First-principles data

- Ge<sub>2</sub>STe (R3m, No. 160), ε<sub>biax</sub> = +0.5% in the (0001) plane: GLLB-SC (remark: doubtful) directionally averaged hole effective mass (harmonic mean) 0.154 m_e